Simulation summary

RPBE predicts that the Σ51 (117)[1-10] symmetric tilt grain boundary in CsCl-type RhAl (remark: not checked against measurements) has a work of separation per unit area of 3.06 J/m².